Crystal; Space group; Case; Theory; Remark; Result
KNa2P; Fm-3m; (110) surface, 7.6 Å film; HSE12s; -; calculated smallest direct gap 0.568 eV
ordered CdS₀.₅Se₀.₅ (001) surface; Pmmn, #59; 7.8 Å thick layer; HSE06; -; calculated smallest direct gap 0.772 eV
Th₂S₂SeH₂; R3̄m, #166; atomically thin sheet, thickness of 3 layers; HSEsol; -; "calculated smallest direct gap 3.603 eV; hole mass (harmonic mean over directions) 0.895 m_e"
half-Heusler TiIrAs; F-43m; (110) surface, 8.3 Å film; r2SCAN; doubtful: the gap is so narrow that the bands may be crossed or inverted; calculated smallest direct gap 0.063 eV
RbAg₂Cl₃ (100) surface; Immm, #71; 8.5 Å thick layer; LDA; -; calculated smallest direct gap 2.229 eV
USb₂O₆; C2/m, #12; atomically thin sheet, 1 monolayer; rVV10; -; calculated smallest direct gap 2.116 eV
HfGeO₄ (100) surface; P4̄2₁m, #113; 9.2 Å thick layer; TASK; -; calculated smallest direct gap 4.851 eV
In₂TiF₆; C2/m, #12; -; HSE06; -; calculated smallest direct gap 2.471 eV
Sr3SeTe2; Immm; (001) surface, 13.8 Å film; HSEsol; -; calculated smallest direct gap 2.281 eV
SnGe₄C (100) surface; I4̄m2, #119; H-terminated 5.7 Å slab; HISS; -; calculated smallest direct gap 0.678 eV
Sr₂CaBN₃ (110) surface; P4/mmm, #123; 10.4 Å thick layer; HSE06; -; calculated smallest direct gap 1.685 eV
RbK5As2; P3m1; -; GW (G0W0@r2SCAN); -; calculated smallest direct gap 0.771 eV